Calculated properties

m-zirconia, point defect Tc_Zr, charge 0, spin 3/2, about C1 symmetry, nucleus: Tc with 6 O at 1.94 to 2.16 Å, part of the defect and with the most spin | r²SCAN on HSE06 geometries (remark: transition-metal guests' couplings missed their lab check; the orbital term is left out, and may be large) | A_iso(⁹⁹Tc): -333 MHz | technetium-99 anisotropic hyperfine coupling b (A∥ = a + 2b): 6.99 MHz